Simulation summary

tetragonal ordered SrHf0.5Ti0.5O3 [P4/mmm] was studied in DFT (PBEsol), where its atomic volume equals 12.8 A^3/atom.
tetragonal HfNiSi2 [P4/mmm] was studied in MACE-MPA-0 (machine-learned potential), where its second-order elastic constant C44 equals 79.30 GPa.
Within DFT (PBE), a sheet of HfSTe (+2% biaxial strain in its plane) is found to have an avg. NN distance r_NN of 2.681 angstrom, a thickness d from the bottommost to the topmost atom of 3.122 angstrom, a shortest Hf nearest-neighbour distance of 2.563 angstrom and a maximum first-shell Hf–neighbour separation r_max of 2.563 angstrom.
Within MACE-MPA-0 (machine-learned potential), Ta3Nb2C5 [C2/m] (-1% biaxial strain in the (001) plane) is found to have an atomic volume of 11.2 A^3/atom.
Within rev-vdW-DF2, orthorhombic thallium iodide is found to have a modulus of rigidity (Hill average) of 7.35 GPa, a modulus of elasticity (Hill average) of 19.19 GPa and a polycrystalline Poisson's ratio ν (Hill average) of 0.305.
A nanosheet of ordered TiSnS3.5Se0.5 (uniaxial strain of +1.6% parallel to the shortest primitive vector) was studied in DFT-LDA (remark: doubtful), where its vacuum work function equals 6.25 eV.
Within rigid-ion Morse (force field), trigonal ordered Ge0.25Si0.75O2 [P3m1] is found to have an atomic volume of 17.9 A^3/atom.
Within DFT-LDA, orthorhombic ordered Sn0.5Si0.5O2 [Cmmm] (+2.25% [001]/[010] shear strain) is found to have an electron effective mass m* of 0.30 m_0.
Within DFT (PBE), vacancy-ordered double perovskite cesium hafnium chloride (remark: without LO-TO splitting) is found to have an ω_max(Γ) of 315 cm-1.
Within DFT (PBEsol), monoclinic CoNiGeSi [P21/m] (under biaxial strain of -4.5% in the (001) plane) is found to have a maximum first-shell Ge–neighbour separation r_max of 2.604 angstrom and a strain perpendicular to the (001) plane of 5.296 %.
Within Stillinger-Weber (force field), rhombohedral ordered HgS0.8Se0.2 [R3m] is found to have a bulk elastic modulus of 65 GPa.
tetragonal Pt2NCl [P-4m2] (under biaxial strain of +1.6% in the (001) plane) was studied in LAK (remark: without LO-TO splitting), where its ω_max(Γ) equals 696 cm-1.